| formula | space group | system | functional | result |
|---|---|---|---|---|
| Pt10GeSi4 | No. 2 | Sn at the Si position (site 2 of 2), 1/8 substitution | hybrid DFT (HSE06) | density of states N(E) averaged over approximately E_F ± 0.4 eV 0.173 states/eV per atom |
| Cu6Ag | No. 71 | (010)-oriented surface, 8.7 Å thick layer | DFT (PBEsol) | vacuum work function 4.54 eV |
| Pd3S | No. 63 | (100)-oriented surface, 14.6 Å thick layer | PET-OMAD-S (machine-learned potential) | surface energy per unit area 1.46 J/m2 |
| Mg6PtGa2 | P-62m | (10-10) surface, 13.4 Å film | hybrid DFT (HSE06) | theoretical band gap 0.00 eV |
| NbTlNa2O4 | No. 121 | neutral O vacancy, calculated in a cell of 32 atoms | DFT (r2SCAN) | median photon energy of the optical transitions 6.521 eV |
| ZrS2Br2 | - | neutral Zr vacancy in a sheet, calculated in a cell of 30 atoms | DFT (PBEsol) | ionization potential 6.15 eV |
| VMgO3 | No. 63 | - | DFT-LDA | highest spin moment of any atom 0.962 μ_B |
| InPd2Tm | No. 225 | Cd at the In position, with 12.5% cadmium | DFT (PBEsol) | a-axis lattice constant 6.666 angstrom; average nearest-neighbor distance at the 8-coordinate dopant site 2.908 angstrom; change in cell volume per atom -0.131 % |
| PdLa2O2 | No. 139 | - | MACE-MPA-0 (machine-learned potential) | volume 20.6 Å³ per atom |
| Ga2PtCa | - | (010)-oriented slab, ca. 10 Å thick | DFT-LDA | density of states N(E) averaged over approximately E_F ± 0.2 eV 0.477 states/eV per atom |
| SrAu6Si | R-3m | (10-10) surface, 5.8 Å film | hybrid DFT (HSE06) | theoretical band gap 0.00 eV |
| Ga4Cu3PdY2 | No. 21 | Zn at the Ga position (site 3 of 3), 1/12 substitution | DFT (r2SCAN) | density of states N(E) averaged over approximately E_F ± 0.4 eV 0.463 states/eV per atom |
| AuHgNi10 | No. 12 | - | DFT (PBEsol) | average distance between Au and its 12 nearest neighbours 2.581 angstrom; average distance between Hg and its 12 nearest neighbours 2.594 angstrom |
| ZnNiY2 | No. 225 | - | vdW-DF2 | formation energy -0.45 eV/atom |
| Ti3Sc | No. 59 | (001)-oriented surface, 20.9 Å thick layer | DFT-LDA | density of states N(E) averaged over approximately E_F ± 0.2 eV 1.328 states/eV per atom |
| Sc2NS | No. 194 | - | DFT (PBEsol) | frequency of the lowest Γ-point optical mode (negative values denote imaginary frequencies) 135.3 1/cm |